Calculations on Sn3S (space group P6_322) with WC (remark: doubtful) yield a N(E) within ~0.2 eV of EF of 0.516 states/eV per atom. Calculations on Ag3AuCd2O8 (space group P-1) (-1.2% biaxial strain parallel to (010)) with PET-OMAD-S (machine-learned potential) yield a mean atomic volume of 12.2 A^3/atom.